polar HfO₂ with an O3c vacancy next to Ti and Al (Δμ(O) = −4 eV)
functional: VASP (HSE06 single points, Freysoldt)
trap depth of the first electron: 2.81 eV
optical trap depth of the first electron: 3.78 eV
effective Hubbard U of the defect: 1.18 eV
binding energy E_bind: 1.61 eV